According to MACE-MPA-0 (machine-learned potential), TaVNi₂Al₂ (space group P4̄m2) has a bulk modulus of 141 GPa.